Simulation summary

We ran ωB97X-D3(BJ) on the gas-phase abstraction TaH3Cp2 + Cl → TaH2Cp2 + HCl and found that its Hirshfeld charge of Ta in the first product is 0.26 e, its distance between the newly bonded Cl and H atoms in the second product is 1.28 Å, its MBO(Cl–H) for the new bond in the second product is 0.99 and its Cl Hirshfeld charge (product 2) is -0.13 e.